{"compound": "NbSiC2", "space_group": "R3m", "method": "r²SCAN+SOC", "ΔH_f [eV/atom]": 0.02}
{"compound": "ordered LaSc0.5In0.5N2", "space_group": "P4/mmm", "method": "PET-MAD-S 1.6 (machine-learned potential)", "ΔH_f [eV/atom]": -1.12}
{"compound": "LaScS2", "space_group": "R-3m", "method": "HSE06", "ΔH_f [eV/atom]": -2.17}
{"compound": "In2GaAsP2", "space_group": "I-4m2", "method": "PBEsol", "ΔH_f [eV/atom]": -0.24}